GaN(10-10) with NH2 and H coadsorbed one per site on all first-layer Ga and N atoms respectively, band of the Hf-N stretch of NH bonded to Ga and Hf (mixed with the Ga-N stretch of NH bonded to Ga and Hf; one mode per cell) at the reacting site after the step N-H* + HfCl4 → N-HfCl3* + HCl, computational cell 1.0 nm² in area by r2SCAN+rVV10 (remark: the product may have lower forms) → harm. freq. 787 cm^-1
alpha-Al2O3 [R-3c], C on O's site next to Mg on Al's site, charge 0, spin 1/2, about C1 symmetry by PBEsol on HSE06 geometries → total spin population on the Al atoms 0.08 electrons, total spin population on the C atoms 0.66 electrons, total spin population on the Mg atoms 0.03 electrons, total spin population on the O atoms 0.24 electrons